Calculated properties

At the HSE level, Co_Al in silver copper aluminum sulfide AgCuAl2S4 (I-42m) (substitution level 1/8) (remark: doubtful) shows a net spin magnetic moment per cell of 4 μB.
At the HSE level, Bi substituting for Ru in Sr3Ru2O7 (Ccce) (1 in 8) (remark: doubtful: the k-mesh, or the interpolation on it, may be too coarse) shows a net spin magnetic moment per cell of 13.49 μB.
According to GGA-PBEsol, Al_i^{0} in yttrium aluminum oxide Y4Al4O11 (Pm) (38-atom simulation cell) has a net spin magnetic moment per cell of 1 μB and a max. atomic spin moment ms of 0.068 μB.
At the GGA-PBEsol level, Te_Cl in Cl2H12O6Sr (P321) (substitution level 1/4) shows a net spin magnetic moment per cell of 1 μB and a max. atomic spin moment ms of 0.359 μB.
According to r²SCAN, As_S (site 2 of 4) in wurtzite-kesterite Ag2S4SiZn (substitution level 1/16) has a net spin magnetic moment per cell of 1 μB and a max. atomic spin moment ms of 0.274 μB.
According to GGA-PBEsol, Pb_Na (site 1 of 2) in potassium sodium lanthanum chloride KNa2LaCl6 (R3) (substitution level 1/6) has a net spin magnetic moment per cell of 1 μB and a max. atomic spin moment ms of 0.285 μB.
According to DFT-LDA, a neutral N vacancy in KCdN3O6 (R3) (33-atom cell) has a net spin magnetic moment per cell of 1 μB and a max. atomic spin moment ms of 0.530 μB.
At the HSE level, N substituting for O in Ba2RuFeO6 (Fm-3m) (1 in 24) (remark: not the ground state; doubtful: the cells may be in different spin or electronic states, so their differences needn't come from the stated change) shows a net spin magnetic moment per cell of 18.3 μB.
At the GGA-PBEsol level, Ni_Cr in calcium chromium tantalum oxide Ca2CrTaO6 (C2/m) (substitution level 1/4) (remark: not the ground state) shows a net spin magnetic moment per cell of 10 μB and a max. atomic spin moment ms of 2.229 μB.
According to GGA-PBEsol, Ni_In in TlSe-type GaInTe2 (substitution level 1/8) (remark: doubtful: the moment doesn't fit the electron count, so bands are partly filled on this k-mesh) has a net spin magnetic moment per cell of 0.851 μB and a max. atomic spin moment ms of 0.649 μB.
According to DFT-LDA, Nb substituting for Ti in Cs2TiP2 (Ibam) (1 in 6) has a net spin magnetic moment per cell of 0.995 μB and a max. atomic spin moment ms of 0.270 μB.
At the DFT-LDA level, Bi substituting for Ti in MgLu2TiO6 (P21/c) (1 in 4) shows a net spin magnetic moment per cell of 1 μB and a max. atomic spin moment ms of 0.189 μB.
According to r²SCAN, Os_Ru (site 1 of 3) in Sc-Ru-Fe compound Sc6Ru5Fe (C2/m) (substitution level 1/10) (remark: doubtful: the cells may be in different spin or electronic states, so their differences needn't come from the stated change) has a net spin magnetic moment per cell of 4.722 μB.
According to r2SCAN+D3(BJ)-ATM, Na substituting for Ca in titanite-type CaGe2O5 (C2/c) (1 in 4) has a net spin magnetic moment per cell of 1 μB and a max. atomic spin moment ms of 0.708 μB.
At the GGA-PBEsol level, Pb_Ga in calcium gallium phosphide Ca3Ga2P4 (C2/c) (12.5% Pb doping) shows a net spin magnetic moment per cell of 0.998 μB and a max. atomic spin moment ms of 0.102 μB.
At the r²SCAN level, Fe_Si in high-pressure clinoenstatite (magnesium metasilicate) (8.33% Fe doping) (remark: doubtful: the cell isn't fully relaxed) shows a net spin magnetic moment per cell of 4 μB and a max. atomic spin moment ms of 3.048 μB.
According to r2SCAN+D3(BJ), C_N (site 7 of 7) in indium gallium aluminum nitride In3GaAl3N7 (Cm) (substitution level 1/21) has a net spin magnetic moment per cell of 1 μB and a max. atomic spin moment ms of 0.387 μB.
According to HSE, Si_B (site 1 of 2) in Al3As6B2In (P1) (substitution level 1/4) (remark: doubtful) has a net spin magnetic moment per cell of 0.000 μB and a max. atomic spin moment ms of 0.000 μB.
According to GGA-PBEsol, Co_Al (site 2 of 2) in D022 niobium trialuminide (I4/mmm) (substitution level 1/27) (remark: doubtful) has a net spin magnetic moment per cell of 1.176 μB.
At the GGA-PBEsol level, Cd_Al (site 2 of 4) in kyanite (Al2O5Si) (substitution level 1/8) shows a net spin magnetic moment per cell of 0.999 μB and a max. atomic spin moment ms of 0.272 μB.
According to AM05, V substituting for Sn in BaB2SnO6 (R-3) (1 in 4) has a net spin magnetic moment per cell of 1 μB and a max. atomic spin moment ms of 0.941 μB.
According to AM05, W_Ti in ramsdellite-type titanium(IV) oxide (substitution level 1/8) (remark: doubtful: the moment doesn't fit the electron count, so bands are partly filled on this k-mesh) has a net spin magnetic moment per cell of 1.68 μB and a max. atomic spin moment ms of 0.773 μB.
At the MS-B86bl level, F_O (site 1 of 2) in lanthanum iron aluminum oxide LaFeAl2O6 (R3) (16.7% F doping) (remark: not the ground state) shows a net spin magnetic moment per cell of 4 μB and a max. atomic spin moment ms of 3.583 μB.
According to GGA-PBEsol, Cl_i^{0} in lithium silver manganese chloride Li2AgMnCl6 (P1) (30-atom simulation cell) has a net spin magnetic moment per cell of 11 μB and a max. atomic spin moment ms of 3.541 μB.
At the GGA-PBEsol level, Pb_In (site 3 of 5) in In5P2Sb3 (Cm) (substitution level 1/15) (remark: doubtful) shows a net spin magnetic moment per cell of 0.434 μB and a max. atomic spin moment ms of 0.068 μB.
At the r²SCAN level, Zr_Y in yttrium selenide fluoride (P-6m2) (substitution level 1/8) (remark: doubtful) shows a net spin magnetic moment per cell of 0.926 μB.
At the r²SCAN level, Pb substituting for Cu in YCuW2O8 (P2/c) (1 in 4) shows a net spin magnetic moment per cell of 1 μB and a max. atomic spin moment ms of 0.152 μB.
According to HSE, Bi_S (next to 4 Cd) in cadmium mercury sulfide Cd5HgS6 (P2) (substitution level 1/12) (remark: doubtful) has a net spin magnetic moment per cell of 1 μB and a max. atomic spin moment ms of 0.339 μB.
At the r2SCAN+rVV10 level, V_F^{0} (next to 1 Cr) in sodium nickel chromium fluoride Na2NiCrF7 (Imma) (44-atom simulation cell) (remark: not the ground state) shows a net spin magnetic moment per cell of 21 μB and a max. atomic spin moment ms of 3.129 μB.
At the PBEsol+SOC level, Pb_P in P2S6Zr (P4_2/m) (substitution level 1/8) shows a net spin magnetic moment per cell of 0.997 μB, a max. atomic spin moment ms of 0.254 μB and a maximum on-site orbital magnetic moment (absolute value) of 0.001 μB.
According to GGA-PBEsol, a neutral Li vacancy in Na2LiRhH6 (Fm-3m) (40-atom cell) has a net spin magnetic moment per cell of 0.999 μB and a max. atomic spin moment ms of 0.058 μB.
At the r2SCAN+D4 level, Ag_Ca in strontium calcium fluoride Sr3CaF8 (I4/mmm) (substitution level 1/4) shows a net spin magnetic moment per cell of 1 μB and a max. atomic spin moment ms of 0.586 μB.